First-principles data

2H-aluminium nitride, +3.6% shear strain between [0001] and [1-100] / HSE06 / calculated electronic band gap: 5.3 eV [observed: unstrained AlN (wurtzite, P63mc): band gap = 6.28 eV (300 K)]